With r2SCAN+rVV10, we obtain for Ba2Sr4N3H3 in Cm a ρ<sub>calc</sub> of 4.48 g cm⁻³, a formation energy with respect to competing phases of 12 meV/atom and an atomization energy per atom of 3.57 eV/atom. With DFT-r2SCAN, we obtain for trigonal BaSr<sub>3</sub>As<sub>2</sub> in P-3m1, trigonal a ρ<sub>calc</sub> of 3.20 g cm⁻³, a formation energy with respect to competing phases of 81 meV/atom, an atomization energy per atom of 3.25 eV/atom and an electronic DOS g(E<sub>F</sub>) of 0.49 per eV per atom. With DFT-PBE, we obtain for cubic CrRh<sub>2</sub>Zn in Fm-3m, cubic a ρ<sub>calc</sub> of 9.83 g cm⁻³, a formation energy with respect to competing phases of 6 meV/atom, an atomization energy per atom of 4.40 eV/atom and an electronic DOS g(E<sub>F</sub>) of 0.42 per eV per atom. With DFT-r2SCAN, we obtain for hexagonal Ca<sub>3</sub>La<sub>2</sub>Ge<sub>3</sub> in P6<sub>3</sub>/mcm, hexagonal a ρ<sub>calc</sub> of 4.26 g cm⁻³, an atomization energy per atom of 4.00 eV/atom and an electronic DOS g(E<sub>F</sub>) of 0.122 per eV per atom.